First-principles data

Within HSE06-D3(BJ)//r2SCAN+rVV10, the reaction O-H* + HfCl4 → O-HfCl3* + HCl at a full inhibitor layer of 1,3-diisopropylimidazol-2-ylidene (bound by IiPr + H* → C9H17N2*; 0.7 per nm²) on amorphous SiO2 with 4.1 OH per nm² (1.45 nm² cell) (remark: not checked against measurements; one patch of a glass that a learned potential made; the slab has a lower form) is found to have a TS energy relative to separated reactants of -1.30 eV, an activation barrier from the adsorbed state of 1.22 eV, an ETS(inhibited) − ETS(uninhibited), each at its best site of -0.57 eV, a reaction energy from the separated reactants to the adsorbed products of -2.31 eV and a net reaction energy with reactants and products at infinite separation of -1.91 eV. Within optB88-vdW//r2SCAN+rVV10, the reaction C2H5O* + H2 → EtOH + H* at a full inhibitor layer of ethanol (bound by EtOH → C2H5O* + ½ H2; 6.7 per nm²) on pristine W(110) (1.48 nm² cell) (remark: r2SCAN+rVV10 missed its lab check on layers' densities and losses; a barrierless path may exist; the saddle may be that of another motion) is found to have a TS energy relative to separated reactants of 0.49 eV and a largest Ea from a path minimum of 1.63 eV. The reaction Ru(EtCp)2 → C14H17Ru* + H* (by C-H scission; Ru(EtCp)2 = bis(ethylcyclopentadienyl)ruthenium) at a full inhibitor layer of methanethiol (bound by MeSH → CH3S* + ½ H2; 6.3 per nm²) on pristine Ru(0001) (1.57 nm² cell) was studied in rev-vdW-DF2//r2SCAN+rVV10 (remark: not checked against measurements; a spectator ligand has slipped on or left its metal; the inhibitors move aside, over an unknown barrier), where its TS energy relative to separated reactants equals 3.13 eV, its activation barrier from the adsorbed state equals 3.61 eV, its ETS(inhibited) − ETS(uninhibited), each at its best site equals 4.97 eV and its reaction energy from the separated reactants to the adsorbed products equals 2.89 eV. The reaction Ru(tmm)(CO)3 → Ru(tmm)(CO)2* + CO* (Ru(tmm)(CO)3 = tricarbonyl(trimethylenemethane)ruthenium) at a full inhibitor layer of benzotriazole (bound by benzotriazole → C6H4N3* + ½ H2; 5.0 per nm²), less one molecule per cell, on clean TiN(100) (1.78 nm² cell) was studied in optB88-vdW//r2SCAN+rVV10 (remark: not checked against measurements; a higher saddle may lie on the way; from a constrained structure, not a true saddle), where its TS energy relative to separated reactants equals 2.59 eV, its activation barrier from the adsorbed state equals 3.16 eV and its ETS(inhibited) − ETS(uninhibited), each at its best site equals 3.16 eV. Within r2SCAN+rVV10, the reaction O-H* + MoCl5 → O-MoCl4* + HCl at a full inhibitor layer of iodoethane (bound by EtI + H* → C2H5* + HI; 4.5 per nm²) on a-Al₂O₃ (7.2 OH/nm²) (1.11 nm² cell) (remark: not checked against measurements; from a constrained structure, not a true saddle; one patch of a glass that a learned potential made; the slab has a lower form) is found to have a TS energy relative to separated reactants of 0.30 eV, an activation barrier from the adsorbed state of 1.59 eV and an ETS(inhibited) − ETS(uninhibited), each at its best site of 1.61 eV. The reaction N-H* + RuCp2 → N-Ru(C5H5)* + CpH (RuCp2 = bis(cyclopentadienyl)ruthenium) at a full inhibitor layer of acetylacetone (enol) (bound by Hacac + NH2* → C5H7O2* + NH3; 3.4 per nm²) on NH₂/NH-terminated amorphous Si₃N₄ (4.3 NH₂/nm², 4.3 NH/nm²) (1.16 nm² cell) was studied in ωB97M-V//r2SCAN+rVV10 (remark: not checked against measurements; from a constrained structure, not a true saddle; its edge-sharing tetrahedra may be unusually reactive; one patch of a glass that a learned potential made; the slab has a lower form), where its TS energy relative to separated reactants equals 5.85 eV, its activation barrier from the adsorbed state equals 6.58 eV and its ETS(inhibited) − ETS(uninhibited), each at its best site equals 3.73 eV. The reaction MoO2Cl2 → MoO2Cl* + Cl* at a full inhibitor layer of aniline (bound by aniline → C6H6N* + ½ H2; 2.6 per nm²), less one molecule per cell, on pristine Mo(110) (1.54 nm² cell) was studied in optB88-vdW//r2SCAN+rVV10 (remark: not checked against measurements), where its TS energy relative to separated reactants equals -5.02 eV, its activation barrier from the adsorbed state equals 0.15 eV and its reaction energy from the separated reactants to the adsorbed products equals -5.02 eV. Within r2SCAN+rVV10, the reaction Ru(tmm)(CO)3 → Ru(tmm)(CO)2* + CO (Ru(tmm)(CO)3 = tricarbonyl(trimethylenemethane)ruthenium) at a full inhibitor layer of acetic acid (bound by AcOH + OH* → C2H3O2* + H2O; 3.8 per nm²) on amorphous RuO₂ film on Ru(0001) bearing 3.8 OH/nm² (model of the native oxide on Ru) (1.57 nm² cell) (remark: not checked against measurements; from a constrained structure, not a true saddle; one patch of a glass that a learned potential made; the true top may be higher) is found to have a TS energy relative to separated reactants of 0.73 eV, an activation barrier from the adsorbed state of 1.60 eV and an ETS(inhibited) − ETS(uninhibited), each at its best site of 0.41 eV. The reaction [C4H9O3P]H* + Hf(NEtMe)4 → [C4H9O3P]Hf(NEtMe)3* + HNEtMe (Hf(NEtMe)4 = tetrakis(ethylmethylamido)hafnium) at a full inhibitor layer of butylphosphonic acid (bound by BuPO3H2 → PC4H10O3* + ½ H2; 5.4 per nm²), less one molecule per cell, on pristine Cu(111) (1.48 nm² cell) was studied in rev-vdW-DF2//r2SCAN+rVV10 (remark: not checked against measurements; an unconfirmed saddle; the reference layer relaxed to a lower form), where its TS energy relative to separated reactants equals 1.29 eV and its activation barrier from the adsorbed state equals 1.83 eV. The reaction O-H* + MoCl5 → O-MoCl4* + HCl at a full inhibitor layer of butanethiol (bound by BuSH + OH* → C4H9S* + H2O; 3.3 per nm²) on a-HfO₂ (6.7 OH/nm²) (1.19 nm² cell) was studied in r2SCAN+rVV10 (remark: not checked against measurements; from a constrained structure, not a true saddle; one patch of a glass that a learned potential made; the products lie above the transition state), where its TS energy relative to separated reactants equals 0.04 eV and its ETS(inhibited) − ETS(uninhibited), each at its best site equals 1.98 eV. The reaction Ti-O + H2O → Ti-OH + H-O of one molecule with one Ti-O bond in amorphous TiO2 (lowest found in a search over such bonds) was studied in PBE0-D3(BJ) on r2SCAN+rVV10 geometries (remark: barely checked against measurements; a learned potential made the glass; probably about 0.2 eV too low, to judge by coupled cluster on molecules; the search is unsure in glasses with a metal; the attacked bond doesn't fully break), where its energy of the transition state with respect to the separated reactants (free molecule and glass) equals -0.33 eV.